Simulation summary

Calculations on KNaCdSnS₄ (I-4, no. 82) with MS0 yield an energy of formation of -0.9 eV/atom.
Calculations on TaAu₅ (C2/m, no. 12) (+1.5% isotropic strain within the (001) plane) with PBEsol (remark: without LO-TO splitting) yield a top optical phonon of 157 cm-1.
With LAK, we obtain for NbRh₃Al₂ (P4/mmm, no. 123) (using the NbRh₃Ga₂ cell parameters) a density of states within about 0.2 eV of the Fermi level of 0.300 states/eV per atom.
With HSE06, we obtain for LiTiTe₂ (P-3m1, no. 164) (remark: doubtful) a calculated band gap of 1.1 eV.
With DD-PBE0, we obtain for YCuOSe (P4/nmm, no. 129) (under 5 GPa pressure) a calculated band gap of 2.6 eV. Experimentally, YCuOSe (tetragonal, P4/nmm) at ambient pressure has an optical gap of 2.58 eV (powder, direct, diffuse reflection).
With HSE06, we obtain for Ba₂Ag₂SeTeF₂ (P4mm, no. 99) (+1.5% isotropic strain within the (100) plane) (remark: without LO-TO splitting) a top optical phonon of 246 cm-1.
With r2SCAN, we obtain for Ruddlesden-Popper barium orthostannate (I4/mmm, no. 139) (+1.6% isotropic strain within the (001) plane) a lattice constant a of 4.225 Å, a lattice constant c of 13.16 Å, a density of 6.463 g/cm³, a mean distance to the nearest neighbour of 2.231 Å, a shortest distance from O to its first shell of neighbours of 2.050 Å and a longest distance from O to its first shell of neighbours of 2.113 Å. As measured, Ba2SnO4 (I4/mmm) has a density of 6.4 g/cm³ (nanostructure, experimental, nanocrystalline powder, hydrostatic in toluene). As measured, unstrained Ba2SnO4 (I4/mmm) has a = 4.13, c = 13.27 Å.
Calculations on ZrS₃ (zirconium trisulfide) (P2₁/m, no. 11) (uniaxial [100] strain of +1%) with PET-OMat-S+D3(BJ) (machine-learned potential) yield an energy relative to the unstrained cell of 0.678 meV/atom and a uniaxial stress, positive in tension of 1.058 GPa.
Calculations on SrIrZn₂ (R3m, no. 160) with LDA yield an energy of formation of -0.3 eV/atom.
Calculations on W₂Ru₅Ir (Amm2, no. 38) with SOGGA yield a calculated band gap of 0.0 eV.
With PBEsol, we obtain for NiCu (Pm-3m, no. 221) (remark: without LO-TO splitting) a top optical phonon of 275 cm-1.
Calculations on Ca₆ZrSe₂S₆ (Fm-3m, no. 225) with PBEsol yield a static permittivity of 13.
Calculations on CuInTe2 (I-42d) with PET-MAD-S 1.6 (machine-learned potential) yield an energy of formation of -0.4 eV/atom. Experimentally, CuInTe2 (I-42d) has a formation enthalpy of -107.1 kJ/mol.
With r2SCAN, we obtain for ordered HgS₀.₂₅Se₀.₅Te₀.₂₅ (P4/mmm, no. 123) (using the Pb₄SSe₂Te cell parameters) a density of states within about 0.2 eV of the Fermi level of 0.719 states/eV per atom.
With MS-PBEl, we obtain for ordered MnFeIn₁.₅Ga₀.₅ (Fmmm, no. 69) (remark: not the ground state) a density of states within about 0.4 eV of the Fermi level of 0.422 states/eV per atom, a spin polarisation near the Fermi level of -4.17 % and a largest spin moment on one atom of 3.452 μB.
With HSE12s, we obtain for VTi2SiC4 (P3m1) (-0.5% uniaxial strain along [11-20]) a density of states within about 0.2 eV of the Fermi level of 0.195 states/eV per atom, an energy relative to the unstrained cell of 0.257 meV/atom and a uniaxial stress, positive in tension of -1.390 GPa.